Within HSEsol, ZnBeTe2 (I-42d, tetragonal) is found to have a calculated lowest direct bandgap of 2.69 eV, a calculated band gap with SOC of 2.36 eV, a density ρ of 5.54 g/cc and an energy above the convex hull of competing phases of 8 meV atom⁻¹. Within HSE06, Cu2CdGeTe3S (Cm, monoclinic) is found to have a calculated lowest direct bandgap of 0.83 eV and a calculated band gap with SOC of 0.63 eV. Within HSE06, Sr6BiS2ClF10 (I4mm) is found to have a calculated lowest direct bandgap of 1.34 eV. HfAs2S2 (R-3m, rhombohedral) was studied in HSE06, where its calculated lowest direct bandgap equals 1.44 eV. K3CuO2 (P4_12_12, tetragonal) was studied in r²SCAN+U, where its calculated lowest direct bandgap equals 2.36 eV. B2AsP (R3m, rhombohedral) was studied in HSE06, where its calculated lowest direct bandgap equals 3.76 eV. Within r2SCAN, MgZrOsSn (F-43m, cubic) is found to have a calculated lowest direct bandgap of 0.77 eV. ZnBe2S3 (Imm2, orthorhombic) was studied in HSE06, where its calculated lowest direct bandgap equals 4.10 eV, its density ρ equals 3.11 g/cc and its energy above the convex hull of competing phases equals 23 meV atom⁻¹. Within HSE06, Al9Sb5Te6 (Pmm2, orthorhombic) is found to have a calculated lowest direct bandgap of 0.91 eV. Within HSE06, Bi2O2Se (I4/mmm, tetragonal) is found to have a calculated lowest direct bandgap of 2.13 eV. Within HSE06, Ba3CaAlO4(AsO4) (Pc, monoclinic) is found to have a calculated lowest direct bandgap of 4.90 eV and a calculated band gap with SOC of 4.87 eV. Within HSE06+D3, GaSbI6 (R-3, rhombohedral) is found to have a calculated lowest direct bandgap of 2.69 eV, a density ρ of 4.98 g/cc and an energy above the convex hull of competing phases of 47 meV atom⁻¹.